Calculated properties

Within GGA-PBEsol, Sr₂Cu₃S₃O₂ (Imm2) (remark: doubtful: the cell and its end members may not have kept one structure) is found to have an energy of mixing from Sr2Cu3O5 and Sr2Cu3S5 in the Immm structure of 120.1 meV/atom.